Crystal & Symmetry & Case & Method & Remark & Result \\
\hline
the gas-phase dissociative electron attachment e⁻ + PCl2(OSiMe3) → PCl2 + OSiMe3⁻ & - & - & r2SCAN-D4//ωB97X-D3(BJ) & not checked against measurements & thermochemical threshold at 0 K 1.38 eV \\
aqueous-phase reaction of F⁻ with GeH$_2$(SiH$_3$)-H (SiGe cluster model) that breaks the Ge-H bond & - & direct mechanism with no adduct intermediate, 3 additional explicit waters, etchant concentration 1 mol/L & ωB97M-V/SMD//B3LYP-D4 & this method missed its lab check; ωB97M-V's barriers for Ge and SiGe are far above those from measured etch rates & gas-phase ΔE$_{el}$ part of the activation Gibbs energy at 25 °C 76.7 kJ/mol; ΔΔG‡_solv (continuum model, 25 °C) 44.3 kJ/mol; zero-point energy contribution to the Gibbs free energy of activation at 25 °C 2.9 kJ/mol; thermal enthalpy contribution to ΔG‡ at 25 °C -2.7 kJ/mol; activation entropy term −TΔS‡ at 25 °C 57.2 kJ/mol \\
α-Al2O3 & R-3c & vacancy of O, charge +1, spin 1/2, about C2 symmetry, nucleus: O with 4 Al at 1.84 to 2.01 Å, 1.95 Å from the atom with the most spin, mean of 2 alike & HSE06 & - & Fermi contact hyperfine coupling a$_{iso}$ of ¹⁷O -26.4 MHz; uniaxial hyperfine constant b of the oxygen-17 nucleus (A∥ = a + 2b) -4.37 MHz; ¹⁷O NQCC 2.93 MHz; electric field gradient asymmetry parameter 0.68; Voronoi spin population of the atom 0.029 electrons; s-projected spin magnetization within the atom's PAW sphere 0.003 electrons \\
amorphous phase of In-Ga-Zn-O with 3:2:1 cation stoichiometry & - & O atom (bonded to 1 In, 1 Ga and 1 Zn; 2.81 Å from the defect) at interstitial H (charge -1; as H on metal; nearest metals In at 1.9 Å, In at 1.9 Å, Zn at 2.7 Å, In at 3.2 Å and In at 3.3 Å) & r2SCAN & such values missed their lab check; a learned potential made the glass; usually not the lowest form at this charge & ¹⁷O quadrupole coupling C_Q (eQV_zz/h) 4.49 MHz; quadrupolar asymmetry parameter η$_Q$ 0.60 \\